Mg2Ta2O7 in C2/m
functional: SevenNet-0 (machine-learned potential)
remark: without LO-TO splitting
highest Γ-point phonon frequency: 934 cm-1

NaMg2AlSe4 in I-42m
functional: r2SCAN
remark: without LO-TO splitting
highest Γ-point phonon frequency: 361 cm-1

U2OsC2 in I4/mmm, (001) plane strained biaxially by +1.2%
functional: PET-OMat-S (machine-learned potential)
remark: without LO-TO splitting
highest Γ-point phonon frequency: 611 cm-1

Sr2PdPt5Al4 in Cmmm
functional: PBEsol
remark: without LO-TO splitting
highest Γ-point phonon frequency: 403 cm-1

Co6IrPt in P4/mmm
functional: SevenNet-l3i5 (machine-learned potential)
remark: without LO-TO splitting
highest Γ-point phonon frequency: 254 cm-1

MoAlGe in I4mm
functional: HSE06
remark: without LO-TO splitting
highest Γ-point phonon frequency: 335 cm-1

Zr4PbSiN2 in P2/m
functional: r2SCAN
remark: without LO-TO splitting
highest Γ-point phonon frequency: 536 cm-1

MoCo2Al in Fm-3m
functional: PBEsol
remark: without LO-TO splitting
highest Γ-point phonon frequency: 332 cm-1

YRh2B2C in I4/mmm
functional: HSE12
remark: without LO-TO splitting
highest Γ-point phonon frequency: 1291 cm-1

Fe2CrCSn in P4/mmm
functional: r2SCAN
remark: doubtful; without LO-TO splitting
highest Γ-point phonon frequency: 585 cm-1

MnPtFe6 in P-6m2
functional: PBEsol
remark: doubtful; without LO-TO splitting
highest Γ-point phonon frequency: 314 cm-1

TiGeO4 in Cmmm
functional: PBEsol
remark: without LO-TO splitting
highest Γ-point phonon frequency: 799 cm-1